Computed values

formula, space group, system, method, "calculated direct gap E_g,dir [eV]"
Zr2SiGeO8, "I-4m2, no. 119", +2% equibiaxial strain in (110), QSGW, 8.164
LiHfNO, "Pmmn, no. 59", -, RS-DDH, 3.374
CdIn4P4Se, R3m, -, DD-r2SCANH+SOC, 1.317
ordered Ga0.5Al0.5Sb, "P3m1, no. 156", -, LDA, 0.180
ordered Mg0.5Cd0.5O, "R3m, no. 160", -, SCAN, 1.137
Ag5BiF8, "C2/m, no. 12", -, PBEsol, 1.388
ordered Cd0.4Hg0.6Te, "I-4m2, no. 119", -, r2SCAN0, 1.066
TiSiC2, P-4m2, -1% uniaxial strain along [001], GW (G₀W₀@PBEsol), 0.829